Calculated properties

Within r²SCAN+SOC, the cadmium zinc sulfide Cd$_2$Zn$_3$S$_5$ (C2, no. 5) is found to have a calculated smallest direct gap of 2.054 eV. Within HSEsol, the (010) surface of HgSnS (P21/m) (11.9 Å film) is found to have a calculated smallest direct gap of 0.554 eV.